{"formula": "HfTi2Al2", "sg": "P4/mbm", "case": "(100) surface, 7.4 Å film", "xc": "r²SCAN+SOC", "remark": "doubtful: it includes the strain energy of another functional's geometry", "surface energy [J/m²]": 2.13}